Calculations on the removal of one surface atom as AlCl3(g) on Al(111) slab, initially bare, with Cl surface coverage of 3.6 atoms per square nanometre (surface unit cell of 0.83 nm²) with RPBE//r²SCAN+rVV10 (remark: not checked against measurements; a rebuilt layer, which a real surface needn't reach; an upper bound) yield an energy cost of removal at the easiest site found, with any ligands abstracted from the surface of 0.35 eV.
With HSE06//r²SCAN+rVV10, we obtain for the removal of one surface atom as GeF4(g) on initially bare Si0.5Ge0.5(100), with buckled dimers (p(2×2)), after adsorbing 4.9 F per nm² (1.23 nm² cell) (remark: not checked against measurements; a rebuilt layer, which a real surface needn't reach; an upper bound; one random arrangement of the alloy) an energy cost of removal at the easiest site found, with any ligands abstracted from the surface of 7.81 eV.
Calculations on the removal of one surface atom as Cu(g) on Cu(111) slab, initially bare, with N surface coverage of 6.1 atoms per square nanometre (surface unit cell of 0.66 nm²) with rev-vdW-DF2//r²SCAN+rVV10 (remark: not checked against measurements; a rebuilt layer, which a real surface needn't reach; an upper bound) yield an energy cost of removal at the easiest site found, with any ligands abstracted from the surface of 2.99 eV.
With RPBE//r²SCAN+rVV10, we obtain for the removal of one surface atom as PtCl2(g) on Pt(110) slab, initially bare, with Cl surface coverage of 2.3 atoms per square nanometre (surface unit cell of 0.87 nm²) (remark: not checked against measurements; an upper bound; its electronic state is in doubt; r2SCAN+rVV10's magnetism here may be an artefact) an energy cost of removal at the easiest site found, with any ligands abstracted from the surface of 3.40 eV.
With HSE06//r²SCAN+rVV10, we obtain for the removal of one surface atom as SiCl4(g) on rearranged form of amorphous SiO2 with OH, after adsorbing 5.5 HCl per nm² (1.45 nm² cell) (remark: not checked against measurements; a rebuilt layer, which a real surface needn't reach; an upper bound; one patch of a glass that a learned potential made) an energy cost of removal at the easiest site found, with any ligands abstracted from the surface of 1.55 eV.
Calculations on the removal of one surface atom as CCl4(g) on 4H-SiC(0001), with one H on each top Si atom, after adsorbing 6.1 HCl per nm² (surface unit cell of 0.98 nm²) with rev-vdW-DF2//r²SCAN+rVV10 (remark: not checked against measurements; a rebuilt layer, which a real surface needn't reach; an upper bound; on the hexagonally stacked one of this polytype's two terraces) yield an energy cost of removal at the easiest site found, with any ligands abstracted from the surface of 7.29 eV.
With RPBE//r²SCAN+rVV10, we obtain for the removal of one surface atom as PBr3(g) on initially bare InP(110), after adsorbing 2.0 HBr per nm² (1.47 nm² cell) (remark: not checked against measurements; an upper bound) an energy cost of removal at the easiest site found, with any ligands abstracted from the surface of 3.98 eV.
With HSE06//r²SCAN+rVV10, we obtain for the removal of one surface atom as SiBr(g) on partially Br-substituted Si(110):H (one H per top Si atom, 9.6 H nm⁻² exchanged for Br) (surface unit cell of 1.25 nm²) (remark: not checked against measurements; a rebuilt layer, which a real surface needn't reach; an upper bound) an energy cost of removal at the easiest site found, with any ligands abstracted from the surface of 4.98 eV.
Calculations on the removal of one surface atom as HfBr4(g) on initially bare amorphous HfO2, after adsorbing 5.0 HBr per nm² (1.20 nm² cell) with rev-vdW-DF2//r²SCAN+rVV10 (remark: not checked against measurements; a rebuilt layer, which a real surface needn't reach; an upper bound; one patch of a glass that a learned potential made) yield an energy cost of removal at the easiest site found, with any ligands abstracted from the surface of 3.75 eV.
Calculations on the removal of one surface atom as S2F(g) on F-adsorbed monolayer MoS2 at a coverage of 5.7 F nm⁻² (surface unit cell of 1.40 nm²) with r²SCAN+rVV10 (remark: not checked against measurements; a rebuilt layer, which a real surface needn't reach; an upper bound; its electronic state is in doubt) yield an energy cost of removal at the easiest site found, with any ligands abstracted from the surface of 0.06 eV.
Calculations on the removal of one surface atom as H2O(g) on surface of amorphous Al2O3, initially clean, with HCl adsorbed at an areal density of 14.4 nm⁻² (surface unit cell of 1.11 nm²) with RPBE//r²SCAN+rVV10 (remark: not checked against measurements; a rebuilt layer, which a real surface needn't reach; an upper bound; one patch of a glass that a learned potential made) yield an energy cost of removal at the easiest site found, with any ligands abstracted from the surface of 0.75 eV.
Calculations on the removal of one surface atom as GaBr3(g) on initially adsorbate-free β-Ga2O3(010) surface in a rearranged configuration, with O atoms replaced at an areal density of 5.1 nm⁻², each by 2 Br (surface unit cell of 1.37 nm²) with rev-vdW-DF2//r²SCAN+rVV10 (remark: not checked against measurements; a rebuilt layer, which a real surface needn't reach; an upper bound) yield an energy cost of removal at the easiest site found, with any ligands abstracted from the surface of 0.64 eV.
Calculations on the removal of one surface atom as H2O(g) on wurtzite-structure ZnO (10-10) facet taken from the bare state to a surface loading of 6.0 H atoms per nm² (surface unit cell of 1.34 nm²) with HSE06//r²SCAN+rVV10 (remark: not checked against measurements; an upper bound) yield an energy cost of removal at the easiest site found, with any ligands abstracted from the surface of 1.22 eV.
Calculations on the removal of one surface atom as GeF2(g) on Ge(100) slab with HF uptake of 6.3 molecules per square nanometre, built from the bare p(2×2) surface with buckled dimers (surface unit cell of 1.28 nm²) with HSE06//r²SCAN+rVV10 (remark: not checked against measurements; a rebuilt layer, which a real surface needn't reach; an upper bound) yield an energy cost of removal at the easiest site found, with any ligands abstracted from the surface of 2.06 eV.
With HSE06//r²SCAN+rVV10, we obtain for the removal of one surface atom as AlF3(g) on initially clean (10-10) surface of AlN after 3.2 N per nm² have each been replaced by 3 F (surface unit cell of 0.93 nm²) (remark: not checked against measurements; an upper bound) an energy cost of removal at the easiest site found, with any ligands abstracted from the surface of 6.06 eV.
Calculations on the removal of one surface atom as TiO2(g) on initially clean (100) surface of TiN after 11.2 N per nm² have each been replaced by 2 O (surface unit cell of 0.71 nm²) with RPBE//r²SCAN+rVV10 (remark: not checked against measurements; a rebuilt layer, which a real surface needn't reach; an upper bound) yield an energy cost of removal at the easiest site found, with any ligands abstracted from the surface of 6.10 eV.
With r²SCAN+rVV10, we obtain for the removal of one surface atom as Pd(g) on Pd(110) slab, initially bare, with Cl surface coverage of 2.3 atoms per square nanometre (surface unit cell of 0.86 nm²) (remark: not checked against measurements; an upper bound; its electronic state is in doubt; r2SCAN+rVV10's magnetism here may be an artefact) an energy cost of removal at the easiest site found, with any ligands abstracted from the surface of 4.76 eV.
With r²SCAN+rVV10, we obtain for the removal of one surface atom as Mo(g) on Mo(110) slab, initially bare, with S surface coverage of 10.7 atoms per square nanometre (surface unit cell of 0.84 nm²) (remark: not checked against measurements; an upper bound) an energy cost of removal at the easiest site found, with any ligands abstracted from the surface of 5.88 eV.
With r²SCAN+rVV10, we obtain for the removal of one surface atom as RuBr2(g) on Ru(0001) slab, initially bare, with Br surface coverage of 15.9 atoms per square nanometre (surface unit cell of 0.76 nm²) (remark: not checked against measurements; a rebuilt layer, which a real surface needn't reach; an upper bound) an energy cost of removal at the easiest site found, with any ligands abstracted from the surface of 2.60 eV.
With RPBE//r²SCAN+rVV10, we obtain for the removal of one surface atom as SiF4(g) on initially bare β-Si3N4(10-10), after replacing 1.5 N per nm² by 3 F each (1.32 nm² cell) (remark: not checked against measurements; a rebuilt layer, which a real surface needn't reach; an upper bound) an energy cost of removal at the easiest site found, with any ligands abstracted from the surface of 8.15 eV.
Calculations on the removal of one surface atom as AuBr(g) on Au(100) slab, initially bare, with Br surface coverage of 3.0 atoms per square nanometre (surface unit cell of 1.34 nm²) with RPBE//r²SCAN+rVV10 (remark: not checked against measurements; an upper bound) yield an energy cost of removal at the easiest site found, with any ligands abstracted from the surface of 1.81 eV.
With RPBE//r²SCAN+rVV10, we obtain for the removal of one surface atom as IrH(g) on Ir(111) slab, initially bare, with H surface coverage of 11.8 atoms per square nanometre (surface unit cell of 0.76 nm²) (remark: not checked against measurements; an upper bound) an energy cost of removal at the easiest site found, with any ligands abstracted from the surface of 6.35 eV.
With rev-vdW-DF2//r²SCAN+rVV10, we obtain for the removal of one surface atom as GaBr3(g) on rearranged model of amorphous InGaZnO4 with OH termination in which bromine replaces 3.4 OH groups per square nanometer (surface unit cell of 1.16 nm²) (remark: not checked against measurements; a rebuilt layer, which a real surface needn't reach; an upper bound; one patch of a glass that a learned potential made) an energy cost of removal at the easiest site found, with any ligands abstracted from the surface of 4.86 eV.
Calculations on the removal of one surface atom as H2O(g) on rearranged form of fluorinated rutile TiO2(110), with terminal F and bridging F, after adsorbing 1.7 HF per nm² (1.15 nm² cell) with HSE06//r²SCAN+rVV10 (remark: not checked against measurements; a rebuilt layer, which a real surface needn't reach; an upper bound; sensitive to the slab's thickness) yield an energy cost of removal at the easiest site found, with any ligands abstracted from the surface of 1.52 eV.